First-principles data

compound	system	method	remark	result
shorted MIM capacitor with a wurtzite Ga0.67Sc0.33N(0001) dielectric and Mo(110) electrodes	8 cation planes thick, ordered alloy with zigzag chains of the rarer cation, bcc Mo strained to fit the film, single domain, planes counted from the interface that the polarization points away from	r2SCAN+rVV10	not checked against measurements; the electrode is strained by up to 5.2%; an interface reacted	out-of-plane polar displacement of cations relative to anions in cation layer 7 0.58 Å; out-of-plane polar displacement of cations relative to anions in cation layer 8 0.12 Å
shorted MIM capacitor with a wurtzite AlN(0001) dielectric and Pt(111) electrodes	8 cation planes thick, fcc Pt strained to fit the film, abrupt single-domain model, with 1 N added for each outermost cation at its top interface, polarized toward the top interface, planes counted from the interface that the polarization points away from	r2SCAN+rVV10	not checked against measurements; an electrode reconstructed	out-of-plane polar displacement of cations relative to anions in cation layer 7 0.57 Å; out-of-plane polar displacement of cations relative to anions in cation layer 8 0.57 Å
wurtzite AlN(0001) thin film sandwiched between WSi2(110) electrodes under short-circuit conditions	8 cation planes thick, tetragonal WSi2 strained to fit the film, abrupt single-domain model, polarized from bottom to top, with one N moved from the film's outermost layer into the electrode at the top interface, one per 75 Å², neutral cell, planes counted from the interface that the polarization points away from	r2SCAN+rVV10	not checked against measurements; an electrode reconstructed	out-of-plane polar displacement of cations relative to anions in cation layer 7 0.59 Å; out-of-plane polar displacement of cations relative to anions in cation layer 8 0.64 Å
wurtzite ZnO(0001) thin film sandwiched between IrAl(110) electrodes under short-circuit conditions	monodomain film of 8 cation layers, abrupt interfaces, IrAl in the CsCl structure strained to match it, layer 1 at the tail of the polarization vector	r2SCAN+rVV10	not checked against measurements; the electrode is strained by up to 6.5%; an electrode reconstructed	out-of-plane polar displacement of cations relative to anions in cation layer 7 0.63 Å; out-of-plane polar displacement of cations relative to anions in cation layer 8 0.71 Å
shorted MIM capacitor with a wurtzite Al0.67Sc0.33N(0001) dielectric and Pt(111) electrodes	8 cation planes thick, ordered alloy with zigzag chains of the rarer cation, fcc Pt strained to fit the film, abrupt single-domain model, polarized from bottom to top, with one added H atom in the top electrode, one per 55 Å², neutral cell, planes counted from the interface that the polarization points away from	r2SCAN+rVV10	not checked against measurements	out-of-plane polar displacement of cations relative to anions in cation layer 7 0.51 Å; out-of-plane polar displacement of cations relative to anions in cation layer 8 0.56 Å
short-circuited RuO2(110)/P4mm-BaTiO3(001)/RuO2(110) heterostructure with O-terminated RuO2 at both interfaces	11 cation planes thick, ending in TiO2, rutile RuO2 strained to fit the film, abrupt single-domain model, polarity named as it started, planes counted from the interface that the polarization points away from	r2SCAN+rVV10	not checked against measurements; the film didn't stay uniform, so its phase and any polarization are only the starting ones	out-of-plane polar displacement of cations relative to anions in cation layer 7 0.08 Å; out-of-plane polar displacement of cations relative to anions in cation layer 8 0.06 Å; out-of-plane polar displacement of cations relative to anions in cation layer 9 0.08 Å; out-of-plane polar displacement of cations relative to anions in cation layer 10 0.05 Å; out-of-plane polar displacement of cations relative to anions in cation layer 11 0.02 Å
a shorted capacitor of wurtzite Al0.67Sc0.33N (0001) between Ru(0001) electrodes	8 cation planes thick, ordered alloy with zigzag chains of the rarer cation, hcp Ru strained to fit the film, abrupt single-domain model, polarized from bottom to top, with one N moved from the film's outermost layer into the electrode at the bottom interface, one per 83 Å², neutral cell, planes counted from the interface that the polarization points away from	r2SCAN+rVV10	not checked against measurements	out-of-plane polar displacement of cations relative to anions in cation layer 7 0.50 Å; out-of-plane polar displacement of cations relative to anions in cation layer 8 0.55 Å
short-circuited TaN(111)/Hf0.5Zr0.5O2(001)/TaN(111) capacitor with a polar Pca2_1 film and Ta-terminated electrodes	8 cation planes thick, ordered alloy, rock-salt TaN strained to fit the film, abrupt single-domain model, polarization counted from cubic fluorite, with 1/2 O added for each outermost cation at its top interface, polarized away from the top interface, planes counted from the interface that the polarization points away from	r2SCAN+rVV10	not checked against measurements; an electrode reconstructed	out-of-plane polar displacement of cations relative to anions in cation layer 7 0.34 Å